Calculated properties

According to LDA, ordered Ga0.75Al0.25As in Pm, #6 (+4.5% [001]/[100] shear strain) has a conduction-band effective mass of 0.06 m₀.
According to LDA, AlIn5P6 in P-4m2, #115 (remark: doubtful: the result may owe much to the strain of another method's geometry) has a conduction-band effective mass of 0.07 m₀.
According to TPSS, CsInOS in Pmm2, #25 has a conduction-band effective mass of 0.32 m₀.
At the LAK level, cubic CsPbBr3 in Pm-3m (-3% uniaxial strain along [110]) (remark: doubtful: the result may have an error that comes from the set-up or the analysis) shows a conduction-band effective mass of 0.26 m₀.
At the PW91 level, 3C-aluminum nitride ((111) in-plane biaxial strain of +1%) shows a conduction-band effective mass of 0.38 m₀.
At the r²SCAN level, AlPO4 (aluminium phosphate) in I-4, #82 ((001) in-plane biaxial strain of -0.75%) shows a conduction-band effective mass of 0.56 m₀.
According to r²SCAN, Na2GeO3 (sodium germanate) in Cmc2_1, #36 (15 GPa) has a conduction-band effective mass of 0.44 m₀.
According to PBEsol, C2SiZr in P6_3mc, #186 has a conduction-band effective mass of 0.46 m₀.
According to r²SCAN, CaGe2Sc2 in P4mm, #99 (remark: doubtful) has a conduction-band effective mass of 2.32 m₀.
According to PBE, defect chalcopyrite CdAl2S4 in I-4 (at 2 GPa) has a conduction-band effective mass of 0.27 m₀.
At the r²SCAN level, 1T-SSeSn shows a conduction-band effective mass of 0.38 m₀.
According to r²SCAN, O10Ta3V in Pm, #6 ((001) in-plane biaxial strain of -3%) has a conduction-band effective mass of 3.33 m₀.
At the PBE+D3(BJ) level, ordered SnS0.4Se1.6 in P-3m1, #164 shows a conduction-band effective mass of 0.29 m₀.
At the PBE level, AlIn2P3 in P3m1, #156 (+1.6% [0001] uniaxial strain, lateral dimensions fixed) shows a conduction-band effective mass of 0.09 m₀.
According to PBE+D3(BJ), Ga2Al2PAs3 in Cm has a conduction-band effective mass of 0.09 m₀.
At the mBJ level, CO2 (carbon dioxide) in P6_222, #180 (9 GPa) (remark: doubtful) shows a conduction-band effective mass of 1.40 m₀.
According to PBEsol, ScAlN2 in P3m1 (remark: doubtful) has a conduction-band effective mass of 0.80 m₀.
According to PBEsol, Al4P2AsSb in Pmm2 has a conduction-band effective mass of 0.27 m₀.
According to PBE, ScTaO4 (scandium tantalate) in P-4m2, #115 (lattice fixed to that of YTaO4) (remark: doubtful) has a conduction-band effective mass of 0.68 m₀.
According to PBE, AsBi2O8V in I-4, #82 (under biaxial strain of +1.6% in the (110) plane, other dimensions fixed) (remark: doubtful) has a conduction-band effective mass of 2.40 m₀.
At the LDA level, alpha-PbO2-type titania ((100) in-plane biaxial strain of -1%) (remark: doubtful) shows a conduction-band effective mass of 2.02 m₀. Measurements on unstrained TiO2 (anatase, I41/amd) find an electron mass of 1 m_e (single crystal).
At the PBE level, Mg3N2O8 in P2_1/c, #14 (uniaxial [001] strain of +1%) shows a conduction-band effective mass of 0.51 m₀.
According to TASK, B3Sb2As in Imm2 (+1.5% biaxial strain in the (001) plane, other dimensions held) has a conduction-band effective mass of 0.28 m₀.
According to r2SCAN+D3(BJ), AlB3N4 in P-6m2 (at 2 GPa) has a conduction-band effective mass of 0.64 m₀.